Formula, Symmetry, System, Method, Remark, Result, experiment
PbZrO3, Pbam, "interstitial H, with the pure elements as reservoirs", r²SCAN with HSE06 band edges, a lower state may be missing; not checked against measurements, formation energy with the Fermi level at midgap 0.01 eV; most stable charge state with the Fermi level at midgap 1 e, -
As_Si substitution at the metastable configuration of the coincidence-site-lattice interface between C54 TiSi2(001) and N-terminated wurtzite AlN(000-1), -, "lowest-energy site, 0.79 nm² per solute atom, 4:9 surface-cell supercell match, 0.1° in-plane twist, strain of 2.5% and 1.9% applied to AlN, a < b < c", r²SCAN, "an idealized interface, with no sites tried inside the AlN; the clean interface may be only metastable", shortest As-Ti distance from the solute 2.47 Å; shortest As-Si distance from the solute 2.49 Å; Bader charge on the As solute atom -1.09 e; volume of the Voronoi polyhedron around the As solute 14.2 Å3, -
zinc-blende Si0.5Ge0.5, -, "substitutional Hg on the Si site, an ordered alloy, charge -1, spin 1/2, about Cs symmetry, nucleus: Ge with 3 Si at 2.37 to 2.38 Å and 1 Hg at 2.63 Å, with the most spin", HSE06, sensitive to the k-mesh; the isotropic part lacks core polarization, a_iso(⁷³Ge) -45.3 MHz; ⁷³Ge anisotropic hf coupling A_aniso (A∥ = A_iso + 2A_aniso) -16.6 MHz, -
alpha-alumina, -, "substitutional Cl on the O site neighboring substitutional Hf on the Al site, lowest formation energy configuration for each q", HSE06, the pair may not be bound; not checked against measurements, "hydrostatic strain-induced shift in formation energy for charge state q = +2 at ΔV/V = -1.5%, with E_F at the valence band maximum 517 meV; hydrostatic strain-induced shift in formation energy for charge state q = +2 at ΔV/V = +1.5%, with E_F at the valence band maximum -505 meV; strain-induced shift in formation energy under -2% in-plane biaxial strain on (001), q = +2, E_F = E_VBM 1306 meV; strain-induced shift in formation energy under +2% in-plane biaxial strain on (001), q = +2, E_F = E_VBM -819 meV; ΔE_form (-1% strain, uniaxial stress ∥ [100], q = +2, E_F at VBM, most stable orientation) 204 meV; ΔE_form (+1% strain, uniaxial stress ∥ [100], q = +2, E_F at VBM, most stable orientation) -182 meV", -
zinc-blende gallium arsenide, -, "Ga on the As site neighboring substitutional Si on the As site, lowest formation energy configuration for each q", DD-r²SCAN, the spin is unsure, "trace of the relaxation volume tensor for q = +1, E_F at the VBM 6.1 Å3; relaxation volume of the defect with charge +1, electron chemical potential at the CBM 24.4 Å3; biaxial strain coefficient of the defect formation energy ((001) plane, tensile positive), lowest value over all orientations, charge state +1, Fermi energy at the valence-band edge -51 meV/%; upper bound over defect orientations of the formation energy change per unit tensile biaxial strain in the (001) plane, charge +1, Fermi level at VBM 3 meV/%; minimum ∂E_form/∂ε over orientations, uniaxial tension along [110] with lateral relaxation, charge state +1, Fermi level at E_v -35 meV/%; max. dE_f/dε over orientations (uniaxial stress ∥ [110], tensile ε > 0, q = +1, E_F = E_VBM) 37 meV/%", -
tungsten (W), "Im-3m, no. 229", "(100) face, reconstruction not included", r²SCAN+rVV10 on rescaled PBEsol geometries, not checked against measurements, surface energy γ 4.75 J m-2, W (Im-3m): mean surface energy = 2.9 J/m² (crystal-vapour)
amorphous GaZnO_x (Ga/Zn = 1/5), -, "O atom (neighbours Ga at 1.85 Å (which has 4 O), Zn at 1.88 Å (4 O), Zn at 1.91 Å (4 O)), no defects, quench #2, broadening = 1 eV, energy calibrated to expt. ZnO peak", LAK with a full core hole on r²SCAN geometries, such values missed their lab check; a learned potential made the glass, O K-edge absorption onset at a cross section of 0.25 Mb 531.87 eV; intensity-weighted mean energy of the O K-edge absorption (528–548 eV) 538.67 eV; O K-edge XANES peak energy (peak 1 of 3) 535.2 eV; position of the 2nd of 3 oxygen K-edge absorption peaks 538.7 eV; O K-edge photoabsorption peak location (no. 3 of 3) 542.8 eV, -
amorphous Ga-Zn oxide (Ga:Zn = 5:1), -, "O atom (bonded to 3 Ga; to 2 Ga without the defect; 2.98 Å from the defect) at an O vacancy (charge +2; the missing O was bonded to 3 Ga; nearest metals Ga at 2.1 Å, Ga at 2.6 Å, Ga at 2.7 Å, Ga at 2.9 Å and Ga at 3.8 Å)", HSE06 on r²SCAN geometries, such values missed their lab check; a learned potential made the glass; includes a lasting rearrangement of the glass, ¹⁷O C_Q 6.44 MHz, -
monoclinic gallium oxide, -, "substitutional Mo on the Ga site, charge 0, spin 3/2, on the Ga site with 6 O at a mean 2.00 Å, about Cs symmetry, nucleus: Ga with 4 O at 1.83 to 1.87 Å, 3.43 Å from the atom with the most spin, mean of 2 alike", DD-PBE0 on HSE06 geometries, -, C_Q(⁶⁹Ga) 15.1 MHz; spin-up minus spin-down electron count in the atom's Voronoi cell 0.003 electrons, -
reaction chd* → cyclo[CH2CHCHCHCHCH]* + H* on Ir(111) precovered with 1.9 (Cp) per nm², -, "1.61 nm² cell, chd: 1,3-cyclohexadiene", harmonic transition-state theory on r²SCAN+rVV10//rev-vdW-DF2, "the same calculation in rev-vdW-DF2 missed its lab check on clean surfaces' barriers; the layer has a lower arrangement that the search missed; may be too fast, as any rise to the separated fragments isn't counted", "log10(k_1/s⁻¹), forward step, T = 200 °C 8.0; log10(k_1/s⁻¹), forward step, T = 300 °C 8.9; log10(k_1/s⁻¹), forward step, T = 400 °C 9.5", -
α-quartz silica, -, "substitutional F on the O site neighboring a vacancy on the O sublattice, N↑ − N↓ equivalent to 1 μB at q = 0 and 0 μB at q = -1, higher-lying local minimum at q = 0", DD-r²SCAN + one-dimensional multiphonon theory with HSE06 coupling, "it has rearranged away from the named sites; one vibration describes it poorly; such values missed their lab check badly, and real capture can be far faster", "direct non-radiative multiphonon capture cross-section for electrons at 300 K, defect initially in charge state 0 9.2e-15 cm²", -
V_N with H added near the fully strained Al0.25Ga0.75N/GaN(0001) interface, -, "1.0 Å into the Al0.25Ga0.75N from interface 1, the Ga face, (0001), of GaN against Al0.25Ga0.75N", HISS, one site in one model; one charge is only metastable; the passivant doesn't stay bonded at the defect; its depth differs with its charge; the same calculation in HSE06 missed its lab check, "trap energy E_T − E_V for the +3/+2 transition, with respect to the GaN valence band -0.74 eV", -
N-site Mo substitutional in a freestanding hexagonal BN sheet, -, -, HSE06, -, stable charge state at midgap Fermi level 0.00 e; maximum stable defect charge q_max 1 e; most negative stable charge state -1 e, -
wurtzite polymorph of ZnO with S substituting for 8.33 of every 100 anions, -, "unstressed, Zn48O44S4 simulation cell, polarization switching of 48 f.u. along the lowest unconstrained path identified", r²SCAN+rVV10, not checked against measurements, switching barrier E_b 66.7 meV per formula unit, -
"TiN(111) covered by 2/3 ML O + 1/3 ML OH, both on the N sites that continue the bulk lattice", -, "surface Ti atom (bonded to 3 O and H, and to Cl of the adsorbate; 0.6 Å above the adsorbate-free surface's top heavy atom) beside intact adsorbed TaCl5, adsorption density 1.08 nm⁻²", r²SCAN ΔSCF on r²SCAN+rVV10 geometries, "its lab check passed, but had no case like this; an idealized termination; its calibration, in a metal, may not carry over; a bond of the surface opens", "Ti 2p3/2 BE (vs. E_F, one-point calibration to experiment) 455.88 eV", -
the gas-phase abstraction Ti(N(CH3)2)2Cl2 + CH3 → Ti(N(CH3)2)2Cl + CH3Cl, -, -, ωB97M-V//ωB97X-D3(BJ), -, Eckart tunneling correction factor for the highest transition state at 100 °C 1.6; Eckart tunneling correction factor for the highest transition state at 200 °C 1.3; Eckart tunneling correction factor for the highest transition state at 300 °C 1.2; Eckart tunneling correction factor for the highest transition state at 400 °C 1.2, -
O vacancy near the amorphous SiO2/β-Ga2O3(-201) interface, -, "site 1.7 Å inside β-Ga2O3, measured from interface 1, coordinated by 3 Ga", HSE06, one site in one model, "integrated spin density in charge state 0 0.00 μ_B; shortest Ga···Ga separation across the vacancy, charge state 0 2.68 Å", -
Ag3Sn, "Pmmn, no. 59", "D0a, b < c < a, uniaxial tension along [100], other stresses relaxed", r²SCAN, -, smallest Christoffel matrix eigenvalue ρv² over all directions at 8.8% tensile strain 4.4 GPa, -
hydroxylated hexagonal La2O3(0001) surface with 10.0 OH/nm², -, "band of the symmetric La-O stretch of OH bonded to Hf and two La (mixed with the skeletal bend at Hf bonded to three Cl and three O; one mode per cell) at the reacting site after the step O-H* + HfCl4 → O-HfCl3* + HCl, A_cell = 1.2 nm²", PBEsol, "not checked against measurements; one of several forms of this termination; the product may have lower forms; less sure, as it couples to atoms that were held; rough, from few k-points", in-plane IR intensity per cell (x + y) 71 km/mol, -
monoclinic zirconia, -, "substitutional S on the O site, charge +1, spin 1/2, on the O site with 3 Zr at a mean 2.09 Å, about C1 symmetry, nucleus: O with 4 Zr at 2.18 to 2.28 Å, 2.86 Å from the atom with the most spin", DD-PBE0 on HSE06 geometries, this charge is never the stable one, ¹⁷O A_iso -16.4 MHz; ¹⁷O dipolar hyperfine coupling T (A∥ = a_iso + 2T) -7.27 MHz; ¹⁷O quadrupolar coupling constant C_Q -0.66 MHz; spin-up minus spin-down electron count in the atom's Voronoi cell 0.048 electrons, -
amorphous InZnO_x (In/Zn = 1/5), -, "In atom (bonded to 5 O; 3.34 Å from the defect) at an O vacancy (charge +2; the missing O was bonded to 1 In and 3 Zn; nearest metals Zn at 1.7 Å, Zn at 1.9 Å, Zn at 2.5 Å, In at 2.7 Å and Zn at 3.3 Å)", HSE06 on r²SCAN geometries, "such values missed their lab check, which had only other elements; a learned potential made the glass; includes a lasting rearrangement of the glass", QCC C_Q for In-115 143 MHz, -
the reaction RuH2(PF3)4* → RuH2(PF3)3* + PF3* on Al-terminated RuAl(100) precovered with 4.3 C2H5 per nm², -, 1.61 nm² cell, harmonic transition-state theory on optB88-vdW//rev-vdW-DF2, "the same calculation in rev-vdW-DF2 missed its lab check on clean surfaces' barriers; the barrier may be too high, as the path starts above the reactants' lowest state; may be too fast, as any rise to the separated fragments isn't counted", log10 of the unblocked reaction probability per gas-surface encounter at 300 °C (no blocking by the layer) -10.8, -
formation of cyclo[CCHCHCHCH]* and O* from cyclo[CCH(O)CHCHCH]* on the Cu(111) facet, -, -, harmonic transition-state theory on r²SCAN+rVV10//rev-vdW-DF2, the same calculation in rev-vdW-DF2 missed its lab check on barriers, "log10(k_1/s⁻¹), forward step, T = 200 °C 6.2; log10(k_1/s⁻¹), forward step, T = 300 °C 7.4; log10(k_1/s⁻¹), forward step, T = 400 °C 8.2; log10(k_rev/s⁻¹) at 300 °C, per site at unit coverages 3.3", -
amorphous In2O3, -, "In atom (bonded to 6 O; 2.69 Å from the defect) at interstitial H (charge +1; as a hydroxyl; nearest metals In at 2.4 Å, In at 2.7 Å, In at 2.7 Å, In at 2.8 Å and In at 2.8 Å)", LAK on r²SCAN geometries, "such values missed their lab check, which had only other elements; a learned potential made the glass", QCC C_Q for In-115 -172 MHz, -